DFT results

1. Ti2RuNi2Al5 (P4/mmm), Ga substituting for Al (13-fold site), 1 in 20: HSE06 hybrid DFT density of states within about 0.4 eV of the Fermi level 0.402 states/eV per atom
2. Ce4Rh12Si (Im-3m): r2SCAN meta-GGA density of states within about 0.4 eV of the Fermi level 0.926 states/eV per atom
3. tetragonal Ni$_2$CsF$_6$ (I4$_1$/amd): HSE06 hybrid DFT (remark: doubtful: the run may have ended in a false, metastable or unconverged electronic or spin state) density of states within about 0.4 eV of the Fermi level 0.130 states/eV per atom, largest spin moment on one atom 1.474 μB
4. triclinic Sn$_4$GeSi$_7$ (P1), Al substitutional on Sn (Al$_\text{Sn}$) (site 2 of 4), 1 in 12: DFT-LDA density of states within about 0.4 eV of the Fermi level 0.073 states/eV per atom
5. trigonal TiZr$_2$CN$_2$ (P3m1), Mo substitutional on Zr (Mo$_\text{Zr}$) (next to 3 C and 3 N), 25% Mo: DFT-LDA density of states within about 0.4 eV of the Fermi level 0.386 states/eV per atom
6. Y6PtIn2 (P-62m), Ge substituting for In, 1 in 6: r²SCAN+SOC density of states within about 0.4 eV of the Fermi level 1.185 states/eV per atom
7. orthorhombic Zn$_4$AuPtLa$_2$ (Amm2), neutral La-site vacancy (V$_\text{La}$) (next to 3 Au and 10 Zn), 32-atom cell: r2SCAN meta-GGA density of states within about 0.4 eV of the Fermi level 0.523 states/eV per atom
8. Nb4N5 (I4/m), P substituting for N (4-fold site), 5% P: v2-sregTM density of states within about 0.4 eV of the Fermi level 0.284 states/eV per atom
9. tetragonal InMg$_8$ (I4/mmm), neutral O interstitial (O$_\text{i}$), 27-atom cell: r²SCAN+D3(BJ) density of states within about 0.4 eV of the Fermi level 0.372 states/eV per atom
10. tetragonal GaAg$_2$CaS$_4$ (I$\bar{4}$2m): OFR2 density of states within about 0.4 eV of the Fermi level 0.238 states/eV per atom
11. cubic AlInScY (F$\bar{4}$3m), neutral Y-site vacancy (V$_\text{Y}$), 32-atom cell: r²SCAN+D3(BJ)-ATM+SOC density of states within about 0.4 eV of the Fermi level 0.557 states/eV per atom
12. trigonal AlPt$_2$Y$_3$Mg$_3$ (P31m), neutral Mg-on-Al antisite (Mg$_\text{Al}$), 54-atom cell: HSE06 hybrid DFT density of states within about 0.4 eV of the Fermi level 0.589 states/eV per atom
13. trigonal PtRhSr$_6$ (P$\bar{3}$1c), neutral Rh-site vacancy (V$_\text{Rh}$), 32-atom cell: HSE06 hybrid DFT density of states within about 0.4 eV of the Fermi level 0.564 states/eV per atom
14. tetragonal Ni$_{12}$TiSb$_3$ (P4/mmm), Au substitutional on Ni (Au$_\text{Ni}$) (site 2 of 5), 8.33% Au: DFT (PBEsol) density of states within about 0.4 eV of the Fermi level 0.749 states/eV per atom
15. MnFe2Si (Fm-3m), In substituting for Si, 1 in 8: DFT-LDA density of states within about 0.4 eV of the Fermi level 0.943 states/eV per atom, spin polarisation near the Fermi level 67.19 %, net spin moment of the cell 22.98 μB, largest spin moment on one atom 2.588 μB
16. orthorhombic SnZnFeO$_4$ (Imma): optPBE-vdW density of states within about 0.4 eV of the Fermi level 0.346 states/eV per atom, spin polarisation near the Fermi level -93.85 %, largest spin moment on one atom 3.596 μB